Computed values

amorphous InGaZnO4, O atom (bonded to 1 In and 2 Ga; 2.67 Å from the defect) at interstitial H (charge -1; as H on metal; nearest metals In at 1.9 Å, Ga at 2.0 Å, Zn at 2.6 Å, Ga at 3.1 Å and Zn at 3.4 Å)
functional: LAK on r2SCAN geometries
remark: such values missed their lab check; a learned potential made the glass; usually not the lowest form at this charge
¹⁷O NMR quadrupolar coupling parameter C_Q: 4.19 MHz